DFT results

r2SCAN (our DFT code, on a learned potential's structure, lead ang: 30, mesh ang: 28, transmission mesh ang: 130) gives the Mo Σ17(334) GB + one Mo vacancy (tight site) a resistance-area product of 0.699 fΩ m².
LDA (SIESTA, on a learned potential's structure, basis: double-ζ polarised, mesh ang: 28, reach ang: 12, transmission mesh ang: 130) predicts that a Σ5(310) GB in Cu with interstitial C at site 3 has a resistance-area product of 0.616 fΩ m².